Within r2SCAN+rVV10, a free-standing (101) film of 6 cation layers cut from tetragonal (P42/nmc) Hf0.5Zr0.5O2 (indexed on a 3.6 × 3.6 × 5.2 Å cell, Hf and Zr in alternate planes, with 2 H2O taken up on each face, doped with 2 N for O and 1 O vacancy per 45 Å² cell, dopants in the outermost cation layer at the face with the higher vacuum level before doping) (remark: this method missed its lab check) is found to have a segregation energy relative to the middle of the film (negative if favorable) of -1.465 eV per N.